Simulation summary

| formula | space group | case | functional | theoretical energy band gap [eV] |
|---|---|---|---|---|
| Cu2 Ge1 Pd6 | No. 12 | (100) surface, 8.0 Å film | hybrid DFT (HSE06) | 0.0 |